Computed values

When a freestanding sheet of LiOH (anhydrous lithium hydroxide) (space group P4/nmm) (1 monolayer) is calculated with PBE+D3(BJ), the valence band maximum below the vacuum level is 5.1 eV.
We ran r²SCAN on a neutral iridium vacancy in Ge$_2$Ir$_3$La (space group P6/mmm) (36-atom simulation cell) and found that its density of states within about 0.4 eV of the Fermi energy is 0.374 states/eV per atom.
When tin-site indium (6-fold site) in GeSeSn$_2$Te$_2$ (space group P3m1) (substituted fraction x = 1/8) is calculated with GGA-PBE, the a-axis length is 4.297 Å, the c-axis length is 11.08 Å, the mean dopant–neighbour distance over the 6 closest atoms is 3.202 Å and the ΔV/V (per-atom volumes) is -0.946 %.
We ran GGA-PBE on zinc-site copper (next to 3 S and 1 Te) in STeZn$_2$ (space group R3m) (substituted fraction x = 1/14) and found that its theoretical max. energy gap near E$_F$ is 0.532 eV and its theoretical highest occupied to lowest unoccupied eigenvalue gap is 0.000 eV. In experiments on undoped ZnS0.5Te0.5 (alloy), the band gap is 2.36 eV.
When NbO$_5$Ta(100) (space group Pmn2$_1$) (3.9 Å thick) is calculated with GGA-PBE, the mean distance to the closest neighbouring atom is 1.857 Å, the slab thickness between the outermost nuclei is 2.244 Å and the min. internuclear distance is 1.828 Å.
When iron-site nickel in FePd (iron palladium) (space group R$\bar{3}$m) (substituted fraction x = 1/16) is calculated with GGA-PBEsol, the density of states within about 0.4 eV of the Fermi energy is 0.939 states/eV per atom, the spin polarisation near the Fermi level is -60.92 %, the net spin magnetisation per cell is 48.27 μB and the maximum spin magnetic moment on a single atom is 2.880 μB.
We ran GGA-PBE on silicon-site indium in C$_2$SiTi$_3$ (space group P6$_3$/mmc) (substituted fraction x = 1/8) and found that its a-axis length is 3.083 Å, its c-axis length is 17.89 Å, its mean dopant–neighbour distance over the 6 closest atoms is 2.818 Å and its ΔV/V (per-atom volumes) is 1.462 %.
When a (111) thin film of CdLi (thickness ≈ 8 Å) is calculated with GGA-PBEsol (remark: doubtful), the vertical height h between the lowest and highest atoms is 6.368 Å.
We ran PET-OMat-S+D3(BJ) (machine-learned potential) on WMoO4 (space group Cm) and found that its lowest ω$_{opt}$(Γ) (< 0 if imaginary) is 172.2 cm^-1.
We ran PBE0 on indium-site zinc in GaInO$_3$ (space group R32) (substituted fraction x = 1/8) and found that its net spin magnetisation per cell is 1 μB and its maximum spin magnetic moment on a single atom is 0.120 μB.
When La$_2$MgO$_6$Ti(010) (space group P2$_1$/c) (11.1 Å thick) is calculated with GGA-PBEsol, the mean distance to the closest neighbouring atom is 2.027 Å, the slab thickness between the outermost nuclei is 10.26 Å and the min. internuclear distance is 1.830 Å.
We ran DFT-LDA on the (110) surface of OsCoSb4 (space group P2/m) (8.5 Å film) and found that its mean distance to the closest neighbouring atom is 2.474 Å, its slab thickness between the outermost nuclei is 6.561 Å and its min. internuclear distance is 2.440 Å.
We ran HSE06@PBE on Ge$_3$Hf$_2$N$_8$Si (space group C2) and found that its theoretical bandgap is 4.3 eV.
When AlGa$_5$P$_6$(010) (space group Cm) (5.8 Å thick) is calculated with HSE06@PBE, the theoretical bandgap is 1.2 eV.
When chalcopyrite ZGP is calculated with GGA-PBE, the formation energy from the elements is -0.2 eV/atom. Experimentally, it has a formation enthalpy of -96.7 kJ/mol, or -0.251 eV/atom.
When α-cadmium(II) sulfate(100) (6.5 Å thick) is calculated with r2SCANh+D4, the theoretical bandgap is 4.7 eV.